At the RPBE on rescaled r2SCAN geometries level, a freestanding 1.14-nm-diameter nanowire oriented along the [110] direction of platinum dialuminide (PtAl2) (Fm-3m) (25 atoms per unit cell, composition Al16Pt9) shows a DOS at EF of 0.628 states/(eV atom).

According to LAK on r2SCAN geometries, a Zn atom (bonded to 4 O; 3.48 Å from the defect) at an O vacancy with one H 2.6 Å away (charge -1; as H on metal; the missing O was bonded to 4 Zn; the metals nearest to the vacant site are Zn at 1.5 Å, Zn at 1.6 Å, Zn at 1.8 Å, Zn at 2.1 Å and Zn at 3.5 Å) in amorphous Ga-Zn-O with Ga:Zn = 1:2 (remark: such values missed their lab check; a learned potential made the glass; metals trap two of the electrons, and in HSE06 such forms are almost never as stable as charge +1) has a C_Q (e²qQ/h) of ⁶⁷Zn of 28.6 MHz.

At the RPBE//rev-vdW-DF2 level, the reaction Ir(CH2CHCHCH2)(Cp)* → Ir(cyclo[CCHCHCHCH])(CH2CHCHCH2)* + H* on Ir(100) (remark: this method puts whole depositions too far uphill; an adsorbate's ring lies on the surface, and has nearly left its metal) shows a ΔE_rxn (species adsorbed separately) of -3.32 eV.

According to DD-PBE0 on HSE06 geometries, a defect pair of oxygen substituting for phosphorus and an indium vacancy in zinc-blende indium monophosphide (F-43m) (charge -1, spin 1/2, about Cs symmetry, nucleus: P with 4 In at 2.56 to 2.57 Å, 4.05 Å from the atom with the most spin) (remark: the isotropic part lacks core polarization) has an A_iso(³¹P) of 25.4 MHz and a b(³¹P) (A∥ = a + 2b) of 15.5 MHz.

At the r2SCAN ΔSCF on r2SCAN+rVV10 geometries level, a C atom (bonded to 3 H and N; one of 2 alike) of intact adsorbed HNMe2 on bare Si0.5Ge0.5(100) slab with surface dimers buckled in a p(2 × 2) pattern (0.82 nm⁻² coverage) (remark: not checked against measurements; one random arrangement of the alloy) shows a C 1s XPS chemical shift relative to C bonded to 3 H and N in gaseous dimethylamine (HNMe2) of -0.05 eV, an initial-state part of the C 1s shift (relative to C bonded to 3 H and N in gaseous HNMe2) of 2.08 eV and a final-state (screening) part of the C 1s shift (relative to C bonded to 3 H and N in gaseous HNMe2) of -2.13 eV.

At the PBE0-D3(BJ)//ωB97X-D3(BJ) level, the gas-phase conversion of ScH2Br to ScH3 via protonolysis by H2 with release of HBr (remark: the same calculation in ωB97M-V missed its lab check on transition metals' reaction enthalpies) shows a heat of reaction ΔH at 298 K of 220.4 kJ/mol.

At the r²SCAN level, Sn occupying an interfacial Si site in the coincidence-matched Si-terminated CoSi2(111)/Ru(0001) heterostructure (most favourable solute site, one atom per 0.86 nm² of interface, 7:13 surface-cell matching, twisted by 5.2°, Ru lattice strained 2% and 2%) (remark: an idealized interface, with no sites tried inside the Ru) shows a d_min(Sn-Co) at the Sn solute of 2.47 Å, a d_min(Sn-Si) at the Sn solute of 2.69 Å, a q_Bader of the Sn solute of 0.57 e and a V_Voronoi of the Sn solute of 15.7 Å³.

At the r²SCAN level, As on Si's site next to P on Si's site in 4H-SiC (P63mc) (in its lowest form at each charge) (remark: the pair may not be bound; not checked against measurements) shows a relaxation volume of the defect with charge +2, electron chemical potential at the VBM of -0.1 Å³, a defect relaxation volume in charge state +2 at EF = E_CBM of 0.6 Å³, a dE_f/dε_∥ ((001) biaxial strain, tension positive, charge state +2, EF = E_VBM) of -64 meV/%, a strain derivative of the defect formation energy for uniaxial stress along [100] (tensile strain positive), charge state +2, EF at the VBM, minimum over defect orientations of -27 meV/% and a maximum strain derivative of the defect formation energy over orientations, uniaxial tension along [100], charge state +2, Fermi level at the VBM of -24 meV/%.

According to r2SCAN ΔSCF on r2SCAN+rVV10 geometries, a C atom (bonded to 2 H, N and C; one of 6 alike) of intact adsorbed Ta(NtBu)(NEt2)3 on bare Mo(110) (coverage 0.65 per nm²) (remark: its lab check passed, but had no case like this) has a BE(C 1s) relative to the Fermi edge with single-line experimental calibration of 285.47 eV.

At the optB88-vdW//rev-vdW-DF2 level, O-precovered Rh(211) (5.6 O per nm²) with adsorbed CCH2CHC (A = 1.07 nm²) (remark: the same calculation in rev-vdW-DF2 missed its lab check on clean surfaces; the layer rearranges into a higher form than its reference, and a lower one may exist; the search may have missed a lower arrangement of the layer) shows an E_f (vs. CH4(g), H2(g)) of 4.33 eV and a shift in adsorption energy vs. the clean surface (positive if weaker) of 0.70 eV.

According to r²SCAN, an O atom (neighbours Zn at 1.91 Å (which has 3 O), Ga at 2.00 Å (5 O), In at 2.20 Å (7 O), In at 2.55 Å (5 O); 2.71 Å from the defect) at an O vacancy with one H 2.5 Å away (charge -1; as H on metal; the missing O was bonded to 3 In; the metals nearest to the vacant site are In at 1.9 Å, In at 2.2 Å, In at 2.4 Å, In at 2.5 Å and Ga at 3.6 Å) in amorphous indium gallium zinc oxide with an atomic ratio of In:Ga:Zn = 5:1:6 (remark: such values missed their lab check; a learned potential made the glass; it may ionize in a larger cell; metals trap two of the electrons, and in HSE06 such forms are almost never as stable as charge +1; includes a lasting rearrangement of the glass) has a NQCC C_Q for ¹⁷O of -2.00 MHz and an asymmetry parameter η of the electric field gradient tensor of 0.45.

At the RPBE//rev-vdW-DF2 level, loss of H from SiH2Cl2* giving SiHCl2* + H* on Si-terminated MnP-type RhSi(011), axes b < a < c, pre-dosed with 12.6 Si per nm² (A = 1.58 nm²) (remark: the search may have missed a lower arrangement of the layer; the reactant is unbound in this method, so this means little) shows a forward activation barrier from the adsorbed reactant of 0.63 eV.

According to r2SCAN on HSE06 geometries, technetium substituting for titanium in rutile (titanium(IV) oxide) (charge +2, spin 1/2, about C2 symmetry, nucleus: O with 1 Tc at 1.74 Å and 2 Ti at 2.20 Å, 1.74 Å from the atom with the most spin) (remark: in a test radical the isotropic part was over 25% off the all-electron value) has an isotropic part of the ¹⁷O hyperfine tensor of 4.05 MHz and a ¹⁷O anisotropic hfi parameter (A∥ − a)/2 of 2.12 MHz.

According to r²SCAN, interfacial Ga in the coincidence cell of Cu(111) on Ta-terminated trigonal Ta2N(0001) (area per solute 0.72 nm², supercell with 13:9 surface cells, rotation angle 13.9°, in-plane strains in Ta2N of -1.2% and -1.2%) (remark: not checked against measurements; an idealized interface, with no sites tried inside the Ta2N) has a minimum segregation energy over all sites, relative to a substitutional site in bulk Cu (negative if bound) of -0.16 eV.

At the optB88-vdW level, diantimony tritelluride (Sb2Te3) (R-3m) (tetradymite structure, (0001) shear plane, [2-1-10] shear direction, other stress components relaxed) (remark: not checked against measurements) shows an engineering shear strain at peak shear stress of 5.2 %.

According to LAK on r2SCAN geometries, an In atom (neighbours O at 2.07, 2.10, 2.12, 2.15 and 2.29 Å; nearest metal In at 3.21 Å; 3.31 Å from the defect) at an O vacancy with one H 2.4 Å away (charge 0; as H on metal; the missing O was bonded to 2 In, 1 Ga and 1 Zn; the metals nearest to the vacant site are In at 2.0 Å, In at 2.0 Å, In at 2.6 Å, In at 3.3 Å and Ga at 3.5 Å) in amorphous indium gallium zinc oxide with an atomic ratio of In:Ga:Zn = 5:1:3 (remark: not checked against measurements; a learned potential made the glass; the structure isn't a minimum in HSE06; it may ionize in a larger cell; the isotropic part lacks core polarization; this form is never the stable one in HSE06) has a ¹¹⁵In hyperfine tensor average (Axx + Ayy + Azz)/3 of 132 MHz, a principal ¹¹⁵In hyperfine coupling constant of least magnitude of 130 MHz, an intermediate-magnitude principal value of the ¹¹⁵In hyperfine tensor of 131 MHz and a principal value of A(¹¹⁵In) with the largest magnitude of 134 MHz.

According to ωB97X-D3(BJ), the SiH2I2 + SiF4 → SiHFI2 + SiHF3 ligand-exchange transition state in the gas phase (singlet reaction channel) has an abs(ν_imag) of 161 cm-1, an internuclear distance R(Si–Si) of the extra bond between the two reacting species of 2.76 Å, an additional inter-reactant Si–Si bond order (Mayer) of 0.17 and a q_Hirshfeld (first reactant fragment) of 0.08 e.

At the HSE06 level, a defect pair of zinc substituting for aluminum and zinc substituting for aluminum in wurtzite aluminium nitride (P63mc) (charge +1, spin 3/2, about Cs symmetry, nucleus: N with 3 Al at 1.89 to 1.91 Å and 1 Zn at 2.17 Å, with the most spin, mean of 2 alike) shows an a_iso(¹⁴N) of 5.26 MHz, a dipolar hyperfine coupling T of ¹⁴N (A∥ = A_iso + 2T) of 9.35 MHz, a CQ(¹⁴N) of 5.21 MHz, a ηQ of 0.02, a net unpaired spin inside the atomic Voronoi polyhedron of 0.586 electrons and an atomic s spin population ρs (PAW sphere) of 0.013 electrons.

At the DD-PBE0 level, interstitial H in a non-crystalline In-Sn-Zn mixed oxide (In:Sn:Zn = 1:1:1 by moles of metal) (150-atom model no. 1) (remark: a learned potential made the glass; the activation energy is too high, to judge by measurements on In-Ga-Zn oxides) shows a long-range migration barrier from the lowest-energy site, charge state +1 of 1.65 eV.

At the PBEsol level, monoclinic (P21/c) ZrO2 with La on 6.25% of cation sites and Cl on 3.12% of anion sites (σ = 0, single SQS configuration, Zr30La2O62Cl2) shows an average clamped static dielectric constant of 22.0, a minimum principal static dielectric constant (clamped, constant strain) of 18.4, an intermediate principal static dielectric constant (strain-clamped) of 23.1 and a largest principal low-frequency dielectric constant, clamped (fixed strain) of 24.4.

According to rev-vdW-DF2//r2SCAN+rVV10, MoF6/wz-ZnO(10-10) (clean) (coverage 0.75 per nm², reacted: split into MoOF5 (with O from the surface, on Zn) and F (on Zn), 1 Mo-F bond opened) (remark: not checked against measurements; other products may be lower) has a reactive adsorption energy relative to the gas-phase molecule (negative = exothermic) of -2.49 eV.

According to PW6B95-D3(BJ)//ωB97X-D3(BJ), the gas-phase conversion of GeH3NH2 to GeH2(NH2)2 via protonolysis by NH3 with release of H2 (remark: the same calculation in ωB97M-V missed its lab check on activation energies) has an enthalpy of the singlet transition state relative to the separated reactants at 298 K of 177.0 kJ/mol.

At the PBEsol ΔSCF on r2SCAN geometries level, a defect pair of boron substituting for magnesium and scandium substituting for magnesium in magnesium monoxide (MgO) (Fm-3m) (charge +2, atom: B with 3 O at 1.40 to 1.41 Å and 3 Mg at 2.43 to 2.44 Å, part of the defect) (remark: such values missed their lab check, which had only other elements) shows a B 1s BE shift referenced to the boron-on-magnesium defect with charge +1 of 0.27 eV.

At the r²SCAN level, an O atom (bonded to 1 In and 2 Ga; 2.94 Å from the defect) at interstitial H (charge +1; as a hydroxyl; nearest metals Ga at 2.3 Å, Ga at 2.5 Å, In at 2.5 Å, Ga at 2.6 Å and Ga at 3.0 Å) in amorphous In-Ga-O with In:Ga = 1:5 (remark: not checked against measurements; a learned potential made the glass; without the cell's charged background, about 0.2 eV higher per unit of positive charge; with the core hole its sign may differ) shows an initial-state O 1s core-level binding energy shift relative to the O average in the defect-free film of -0.50 eV and an initial-state contribution to the O 1s binding energy shift, referenced to the same atom with no defect present of -0.05 eV.